DFT results

With TASK, we obtain for scheelite-type rubidium perrhenate a TASK-calculated energy separation between the lowest direct gap and the fundamental gap of 0.00 eV.
Calculations on tetragonal ordered Ga0.75Al0.25As in I-42m, tetragonal with TASK yield a TASK-calculated energy separation between the lowest direct gap and the fundamental gap of 0.04 eV.
Calculations on tetragonal Ca4OF6 in P4_2/nmc, tetragonal with TASK yield a TASK-calculated energy separation between the lowest direct gap and the fundamental gap of 0.00 eV.
With TASK, we obtain for orthorhombic BaUO4 (barium monouranate) in Pbcm, orthorhombic a TASK-calculated energy separation between the lowest direct gap and the fundamental gap of 0.00 eV.
With TASK, we obtain for AsO2 in Pnma a TASK-calculated energy separation between the lowest direct gap and the fundamental gap of 0.17 eV.
Calculations on orthorhombic Y3AlS6 in Cmc2_1, orthorhombic with TASK yield a TASK-calculated energy separation between the lowest direct gap and the fundamental gap of 0.00 eV.
With TASK, we obtain for monoclinic CdZn2Se3 in Cc, monoclinic a TASK-calculated energy separation between the lowest direct gap and the fundamental gap of 0.00 eV.
With TASK, we obtain for scheelite-type silver(I) perrhenate a TASK-calculated energy separation between the lowest direct gap and the fundamental gap of 0.14 eV.